zinc cluster containing 4 atoms, supported on titanium(0001), without surface reaction | PBEsol (remark: the same calculation in r2SCAN+rVV10 missed its lab check; a larger cell may hold a lower, longer shape; the program warned about an electronic state; the slab's magnetism may be an artefact) | E(heaped or upright) − E(flat-lying) 1.05 eV